Computed values

CuNbO3 (R-3c, #167) was studied in SevenNet-0 (machine-learned potential), where its bulk modulus B_0 equals 202 GPa. Within PET-OMAD-S (machine-learned potential), SiMoO5 (Amm2, #38) is found to have a bulk modulus B_0 of 219 GPa.